Simulation summary

| Compound | Symmetry | System | Functional | DFT energy gap at the PBEsol level [eV] |
|---|---|---|---|---|
| BaK2Te2 | P-3m1 | compare: mixture | GGA-PBEsol | 2.25 |